bixbyite diindium trioxide, Ni_i center, charge state +2, 2 unpaired electrons, free-carrier scattering neglected, defect concentration 1 × 10²⁰ cm⁻³ by r²SCAN + T-matrix and Boltzmann transport (remark: this method missed its lab check on dopants that give free carriers; the defect's scattering is probably a little low; leaves out scattering by the defect's spin or reorientation) -> lattice thermal conductivity at 300 K with a boundary scattering length of 20 nm 3.31 W m⁻¹ K⁻¹, lattice thermal conductivity at 300 K with a boundary scattering length of 100 nm 5.35 W m⁻¹ K⁻¹, lattice thermal conductivity at 300 K with a boundary scattering length of 1000 nm 9.02 W m⁻¹ K⁻¹
IGZO (R3m, no. 160), Sc_Ga center, ordered structure, neutral charge state, defect concentration 1×10²⁰ cm⁻³ by PBEsol (partly with r²SCAN force constants) + T-matrix and Boltzmann transport (remark: the same calculation in r2SCAN missed its lab check; the real, disordered material conducts heat much less well) -> κL ∥ c at 300 K 16.5 W m⁻¹ K⁻¹
4H-carborundum (P63mc, no. 186), Re_C center, polytype 4H, site C(k), defect charge +3, Re off-site after relaxation, scattering by free carriers excluded, direction-averaged by PBEsol (partly with r²SCAN force constants) + T-matrix and Boltzmann transport (remark: the same calculation in r2SCAN missed its lab check on dopants that give free carriers; the defect's scattering is probably a little low; from a small supercell, whose images affect the defect strongly) -> lattice thermal conductivity at 300 K for a defect concentration of 1 × 10¹⁷ cm⁻³ 417 W m⁻¹ K⁻¹, lattice thermal conductivity (LTC) with 1 × 10^18 defects/cm^3 at T = 300 K 368 W m⁻¹ K⁻¹, kL (300 K, defect conc. 1e19 cm⁻³) 236 W m⁻¹ K⁻¹, κL at 300 K with 1 × 10²⁰ defects/cm³ 90.2 W m⁻¹ K⁻¹
zincblende GeSi, N_i center, ordered model, q = +1, n_def = 1×10²⁰ cm⁻³, without phonon-carrier scattering by HSE06 (partly with r²SCAN force constants) + T-matrix and Boltzmann transport (remark: the same calculation in r2SCAN missed its lab check on dopants that give free carriers; rough, as its electronic state depends on the k-points; the real, disordered material conducts heat much less well) -> lattice thermal conductivity at 300 K with a boundary scattering length of 20 nm 7.92 W m⁻¹ K⁻¹, lattice thermal conductivity at 300 K with a boundary scattering length of 100 nm 15.8 W m⁻¹ K⁻¹, lattice thermal conductivity at 300 K with a boundary scattering length of 1000 nm 25.1 W m⁻¹ K⁻¹
alpha-Ga2O3 (R-3c), Mg on Ga's site, charge +1, no free-carrier scattering, 1e20 defects/cm³ by r²SCAN + T-matrix and Boltzmann transport (remark: this method missed its lab check on dopants that give free carriers; the defect's scattering is probably a little low) -> lattice thermal conductivity perpendicular to the c axis at 300 K 13.7 W m⁻¹ K⁻¹, κL ∥ c at 300 K 14.7 W m⁻¹ K⁻¹
corundum (aluminum(III) oxide), Fe_i center, charge q = 0, 2S = 2, direction-averaged by PBEsol (partly with r²SCAN force constants) + T-matrix and Boltzmann transport (remark: the same calculation in r2SCAN missed its lab check; leaves out scattering by the defect's spin or reorientation; may not be converged in the phonon mesh) -> lattice thermal conductivity at 300 K for a defect concentration of 1 × 10¹⁷ cm⁻³ 36.4 W m⁻¹ K⁻¹, lattice thermal conductivity (LTC) with 1 × 10^18 defects/cm^3 at T = 300 K 36.2 W m⁻¹ K⁻¹, kL (300 K, defect conc. 1e19 cm⁻³) 34.0 W m⁻¹ K⁻¹, κL at 300 K with 1 × 10²⁰ defects/cm³ 24.3 W m⁻¹ K⁻¹, lattice thermal conductivity at 300 K for a defect concentration of 1 × 10²¹ cm⁻³ 10.4 W m⁻¹ K⁻¹
diamond-cubic Ge (Fd-3m), Mn on Ge's site, neutral, 3 unpaired electrons by PBEsol (partly with r²SCAN force constants) + T-matrix and Boltzmann transport (remark: the same calculation in r2SCAN missed its lab check; leaves out scattering by the defect's spin or reorientation; from a small supercell, whose images affect the defect strongly; the host's gap nearly or wholly closes in this functional) -> lattice thermal conductivity at 300 K for a defect concentration of 1 × 10¹⁷ cm⁻³ 49.7 W m⁻¹ K⁻¹, lattice thermal conductivity (LTC) with 1 × 10^18 defects/cm^3 at T = 300 K 48.2 W m⁻¹ K⁻¹, kL (300 K, defect conc. 1e19 cm⁻³) 40.4 W m⁻¹ K⁻¹, κL at 300 K with 1 × 10²⁰ defects/cm³ 23.5 W m⁻¹ K⁻¹, lattice thermal conductivity at 300 K for a defect concentration of 1 × 10²¹ cm⁻³ 9.23 W m⁻¹ K⁻¹
c-boron nitride, Mo_i center, charge state q = 0 by PBEsol (partly with r²SCAN force constants) + T-matrix and Boltzmann transport (remark: the same calculation in r2SCAN missed its lab check; rough, as it's largely extrapolated to long waves; from a small supercell, whose images affect the defect strongly) -> lattice thermal conductivity at 300 K for a defect concentration of 1 × 10²¹ cm⁻³ 42.4 W m⁻¹ K⁻¹
cubic gallium monophosphide, As_i center, defects of charge -1, ignoring scattering from mobile carriers by r²SCAN + T-matrix and Boltzmann transport (remark: this method missed its lab check on dopants that give free carriers; the defect's scattering is probably a little low) -> lattice thermal conductivity at 300 K for a defect concentration of 1 × 10¹⁷ cm⁻³ 101 W m⁻¹ K⁻¹, lattice thermal conductivity (LTC) with 1 × 10^18 defects/cm^3 at T = 300 K 86.0 W m⁻¹ K⁻¹, kL (300 K, defect conc. 1e19 cm⁻³) 52.3 W m⁻¹ K⁻¹, κL at 300 K with 1 × 10²⁰ defects/cm³ 23.4 W m⁻¹ K⁻¹